## Si dangling bond (backed by two N and one O) near the interface of SiO2 on Si3N4, 0.7 Å into the amorphous Si3N4 from interface 2, total charge +1, reaction: Si-H → bare Si + H on a nearby anion
DFT-r2SCAN results
remark: one path at one site in one model; not checked against measurements
energy of the transition state relative to the neutral passivated site alone and a hole at the valence edge of amorphous Si3N4: 2.18 eV
energy of the final state relative to the neutral passivated site alone and a hole at the valence edge of amorphous Si3N4: -0.20 eV